Computed values

When AuFr3Sn4 (space group Pmmn) is calculated with DFT (r2SCAN), the mean atomic volume is 45.7 A^3/atom. When Ta4Mo (space group I4/m) is calculated with DFT (r2SCAN), the principal EFG component Vzz at the Ta site is -0.78 ×10²¹ V/m², the η of the EFG at Ta is 0.46, the Ta quadrupolar coupling magnitude is 59.7 MHz, the highest nuclear quadrupole resonance frequency of tantalum is 12.5 MHz, the principal EFG component Vzz at the Mo site is -2.09 ×10²¹ V/m² and the η of the EFG at Mo is 0.00. We ran hybrid DFT (HSE06) on Ba8O14PtSi2 (space group C2/m) and found that its calculated lowest direct bandgap is 3.98 eV, its calculated Eg (with SOC) is 3.87 eV and its calculated Eg^dir (with SOC) is 3.90 eV. When defect chalcopyrite Al2Se4Zn is calculated with DFT (r2SCAN), the density-of-states mass of conduction electrons is 0.23 m₀, the electron effective density of states (Nc) at 300 K is 2.7e+18 cm^-3, the E_CB2 − E_CB1 is 0.36 eV, the hole effective mass mp* is 1.2 m₀, the hole DOS effective mass is 5.4 m₀ and the effective valence band density of states (300 K) is 3.2e+20 cm^-3. When Pd2PtGe4 (space group C2/m) is calculated with DFT (r2SCAN), the calculated band-gap energy is 0.00 eV. When Mn2SiW (space group P4/mmm) is calculated with DFT (r2SCAN), the Mn 3d partial density of states at the Fermi level per eV per Mn atom is 0.27, the W 5d partial density of states at the Fermi level per eV per W atom is 0.29 and the Si 3p partial density of states at the Fermi level per eV per Si atom is 0.027. We ran DFT (r2SCAN) on LaMg2Cu2 (space group C2/m) and found that its Re(ε) at 633 nm is -9.7 and its Im(ε) at 633 nm is 15. We ran DFT (r2SCAN) on O4RbSbTi (space group P2_1/m) and found that its energy above the convex hull is 50 meV per atom, its E_coh is 5.10 eV per atom, its theoretical density is 3.98 g/cm³ and its DFT+SOC formation energy is -2.335 eV per atom. When SrPbZn2O2S2 (space group P3m1) is calculated with r²SCAN shifted to the HSE06 gap, the ordinary index no at 589 nm (E ⊥ c) is 2.46 and the index of refraction along c at a wavelength of 589 nm is 2.33. We ran DFT (r2SCAN) on Al6Hf3Mn2 (space group Pmmn) and found that its magnetic moment per atom is 0.00 μ_B/atom. When FO2Ta (space group Imma) is calculated with r²SCAN shifted to the HSE06 gap, the refractive index n (λ → ∞) is 1.89, the high-frequency dielectric constant is 3.59, the n at 589 nm is 1.95, the Δn (long-wavelength limit) is 0.267, the birefringence at 589 nm is 0.301 and the reciprocal dispersive power is 23. We ran r²SCAN+rVV10 on Ba4BiBrTe2 (space group I4/mmm) and found that its energy above the convex hull is 20 meV per atom, its E_coh is 4.16 eV per atom, its theoretical density is 5.31 g/cm³ and its DFT+SOC formation energy is -1.906 eV per atom. We ran DFT (r2SCAN) on NiPtY2 (space group Pmc2_1) and found that its average Y Bader charge is 1.62 e, its average Ni Bader charge is -1.26 e and its average Pt Bader charge is -1.99 e. We ran DFT (r2SCAN) on S8Ta4Zr (space group P6_3/mmc) (remark: metallic, and in good metals electrons carry most of the heat) and found that its Pugh's ratio B/G is 1.54, its longitudinal elastic wave velocity (vl) is 5.09 km s⁻¹, its shear wave velocity is 3.00 km s⁻¹, its Debye velocity is 3.33 km s⁻¹, its Debye temperature θD is 370 K and its κph,min is 0.86 W m-1 K-1. When ScZnZr2 (space group Cm) is calculated with DFT (r2SCAN), the absorptive part of the interband relative permittivity at 0.5 eV is 65, the absorptive part of the interband relative permittivity at 0.75 eV is 51, the absorptive part of the interband relative permittivity at 1 eV is 46, the absorptive part of the interband relative permittivity at 1.25 eV is 36, the absorptive part of the interband relative permittivity at 1.5 eV is 30 and the absorptive part of the interband relative permittivity at 2 eV is 22. We ran r²SCAN+rVV10 on HgS3SbTl (space group P2_1/m) and found that its occupation n_6s per Tl atom is 1.9, its occupied Tl 6s band center relative to the valence band maximum is -4.45 eV, its occupation n_6p per Tl atom is 1.0, its occupation n_5d per Hg atom is 9.9, its occupied Hg 5d band center relative to the valence band maximum is -6.57 eV and its occupation n_5s per Sb atom is 1.9. When Sc3Zn4Zr (space group P4/mmm) is calculated with DFT (r2SCAN), the average Sc Bader charge is 1.45 e, the average Zr Bader charge is 1.08 e and the average Zn Bader charge is -1.36 e. We ran DFT (r2SCAN) on Ru3Rh (space group Pmm2) and found that its mean Ru Bader volume is 13.5 Å3 and its mean Rh Bader volume is 13.7 Å3. We ran r²SCAN+rVV10 on C13H22O (space group P-1) and found that its electron effective mass at 8° from the b axis is 4.4 m₀, its effective mass of electrons at an angle of 15° to [10−1] is 6.9 m₀ and its effective mass mn* for electrons 25° away from the a axis is 12 m₀. We ran DFT (r2SCAN) on Cr2VS4 (space group Pbam) and found that its first-neighbor distance r(Cr–S) is 2.37 Å and its first-neighbor distance r(V–S) is 2.42 Å. When Fe2S2Tl (space group Cmcm) is calculated with DFT (r2SCAN), the average Tl Bader charge is 0.63 e, the average Fe Bader charge is 0.76 e and the average S Bader charge is -1.08 e. When CoO6Sc2Ti (space group R3) is calculated with hybrid DFT (HSE06), the highest Co on-site moment magnitude within atom-centered spheres is 2.58 μB. We ran r²SCAN+rVV10 on C5H5ClN2 (space group P2_1/c) and found that its first-neighbor distance r(H–N) is 1.01 Å, its first-neighbor distance r(C–H) is 1.08 Å, its first-neighbor distance r(C–N) is 1.31 Å and its first-neighbor distance r(C–Cl) is 1.75 Å. We ran DFT (r2SCAN) on ScY3 (space group Pmm2) and found that its absorptive part of the interband relative permittivity at 3 eV is 9.6 and its absorptive part of the interband relative permittivity at 5 eV is 4.0.